Calculated properties

We ran PET-OMat-S (machine-learned potential) on Al_Si (next to 4 Si) in ordered Sn0.25Ge0.125Si0.625 in R3m (1/20 substitution) and found that its substitutional energy is 0.08 eV.

We ran PET-OMAD-S (machine-learned potential) on In_Zn (site 1 of 2) in ordered Mg0.5Zn0.5O in Ama2 (1/8 substitution) and found that its substitutional energy is 1.14 eV.

When Sc substituting for Mo (next to 6 S) in MoSSe in P-6m2 (1 in 8) is calculated with PET-OMat-S+D3(BJ) (machine-learned potential), the substitutional energy is -0.38 eV.

We ran rev-vdW-DF2 on Cr substituting for Mo (next to 6 Se) in MoSeTe in P-6m2 (1 in 8) (remark: doubtful) and found that its substitutional energy is 0.88 eV.

We ran DFT-PBEsol on Au_Pd in PdNiZn2 in Pmmm (1/8 substitution) (remark: doubtful: it includes the strain energy of another functional's geometry) and found that its substitutional energy is 0.76 eV.

When Sb substituting for S (site 1 of 3) in ZnS in R3m (1 in 12) is calculated with DFT (LDA), the substitutional energy is 3.26 eV.

When Ge_Ga in β-HGaO2 in Pmn21 (1/8 substitution) is calculated with DFT-r2SCAN, the substitutional energy is 3.01 eV.

When Pb_Ta in HfTaMoSi6 in P2 (1/4 substitution) is calculated with DFT-PBEsol, the substitutional energy is 6.01 eV.

We ran PET-OMat-S (machine-learned potential) on Mo substituting for Ti in Ti2CrN3 in P-3m1 (1 in 8) and found that its substitutional energy is 2.92 eV.

When In_Si in LiSi2N3 in Cmc21 (1/12 substitution) is calculated with PET-OMat-S (machine-learned potential), the substitutional energy is 5.21 eV.

We ran DFT-r2SCAN on W_Mo in MoN in Amm2 (-3% biaxial strain in the (10-10) plane, 1/16 doping) and found that its substitutional energy is 0.44 eV.

When Ga_Sb in geversite (PtSb2) (1/32 substitution) is calculated with PET-MAD-S 1.6 (machine-learned potential), the substitutional energy is 0.32 eV.

When Bi substituting for Sn (10-fold site) in PtAuSn4 in R-3m (1 in 16) is calculated with RPBE (remark: doubtful: it includes the strain energy of another functional's geometry), the substitutional energy is 0.36 eV.

We ran PBE+D3(BJ) on La substituting for Zr in ZrTiSe4 in P2/m (under +2.4% of biaxial strain in the (100) plane, 1 in 4) and found that its substitutional energy is 0.22 eV.

When Si_As (next to 3 Ga and 1 In) in InGa2As3 in Imm2 (1/15 substitution) is calculated with PBEsol+D3(BJ) (remark: doubtful: it includes the strain energy of another functional's geometry), the substitutional energy is 1.30 eV.

We ran PET-OMAD-S (machine-learned potential) on P_Se (next to 3 Mo) in W3MoS4Se4 in P-6m2 (1/12 substitution) (remark: doubtful: it includes the strain energy of another functional's geometry) and found that its substitutional energy is 0.99 eV.